DFT results

Mg2Rh3In [P4/mmm], (101) surface, 11.9 Å film by DFT-LDA -> electronic density of states near the Fermi level (within about 0.2 eV) 0.615 states/eV per atom
Al3Ni2Pd [P4/mmm], (101) face, 8.3 Å film by r2SCAN meta-GGA -> electronic density of states near the Fermi level (within about 0.2 eV) 0.515 states/eV per atom
TiZr2N2 [C2/m], (010) face, 9.2 Å film by HSE06 hybrid DFT -> electronic density of states near the Fermi level (within about 0.2 eV) 0.308 states/eV per atom
PdSnSe2, (11-20) film, about 8 Å thick (on the ordered crystal's own axes), with Ge for the outermost Sn by DFT (PBEsol) -> electronic density of states near the Fermi level (within about 0.2 eV) 0.601 states/eV per atom
Sc6Au5Ga [Cmmm], (010) surface, 14.3 Å film by r2SCAN+SOC (remark: doubtful) -> electronic density of states near the Fermi level (within about 0.2 eV) 0.570 states/eV per atom
InTa4 [I4/m], (001) face, 5.2 Å film by DFT (PBEsol) (remark: doubtful) -> electronic density of states near the Fermi level (within about 0.2 eV) 1.091 states/eV per atom
Au2Ba8P [C2/m], (010) face, 9.9 Å film by DFT (PBEsol) -> electronic density of states near the Fermi level (within about 0.2 eV) 1.160 states/eV per atom
WNb, (111) thin film, about 7 Å thick, with Mo for the outermost Nb by r2SCAN meta-GGA -> electronic density of states near the Fermi level (within about 0.2 eV) 0.811 states/eV per atom